Computed values

| Formula | Symmetry | Functional | net spin moment [Bohr magnetons per atom] |
|---|---|---|---|
| TlIn(SeO₄)₂ | P321, trigonal | r2SCAN meta-GGA | 0.00 |
| PbBi₂O₄ | P1̄, triclinic | r2SCAN+rVV10 | 0.00 |
| KLaSi | P6₃/mmc, hexagonal | r2SCAN meta-GGA | 0.00 |
| Gd₄CN₂Cl₂ | P3̄m1, trigonal | r2SCAN+rVV10 | 3.11 |
| Li₃Sc₄Pt₄Si₄ | P4̄3m, cubic | r2SCAN meta-GGA | 0.00 |
| BaPd₅Pb₃ | Cmcm, orthorhombic | r2SCAN meta-GGA | 0.00 |
| Cu3Ru4O12 | Im-3 | r2SCAN meta-GGA | 0.37 |
| La₂GeI₂ | Pnma, orthorhombic | r2SCAN+rVV10 | 0.00 |
| La2Ce2Al3O10 | I4/mmm | DFT (PBE) | 0.13 |
| Ti₃NbAl₂ | I4/mmm, tetragonal | r2SCAN meta-GGA | 0.00 |
| D03 YMg₃ | - | r2SCAN meta-GGA | 0.00 |
| LiCoAsO₄ (lithium cobalt arsenate) | I4̄2d, tetragonal | r2SCAN+U | 0.00 |